Calculated properties

With r2SCAN, we obtain for orthorhombic NbP2 [Immm, no. 71] (remark: doubtful) an electron-phonon coupling constant λ of 0.201 and an electrons' mean free path at 300 K of 10.58 nm. Calculations on orthorhombic PtRuW2 [Pmmm, no. 47] with r2SCAN yield an electron-phonon coupling constant λ of 0.593 and an electrons' mean free path at 300 K of 8.733 nm.